- zinc-blende AlP (space group F-43m): PBE theoretical largest energy gap near the Fermi level 1.631 eV, theoretical electronic gap between occupied and empty levels 1.631 eV [experimental value: band gap 2.45 eV (300 K)]
- Al$_{2}$Mg, film with its surfaces parallel to the (0001) planes, approx. thickness: 7 Å, orientation: {111} (parent cubic basis), substitution: Tl for outermost Al: LDA+SOC theoretical band gap 0.00 eV
- HfO$_{2}$ (space group P4$_{2}$/nmc, tetragonal), point defect N$_{\mathrm{O}}$, 25% N doping, +1% biaxial strain in the (001) plane: LDA (remark: doubtful) total magnetic moment per cell 0.260 Bohr magnetons, largest single-site spin moment (m$_{max}$) 0.066 Bohr magnetons
- Hf$_{2}$S$_{3}$Se (space group Cm, monoclinic), 2D sheet, 1-layer slab: rVV10 cleaving energy 0.37 J m⁻²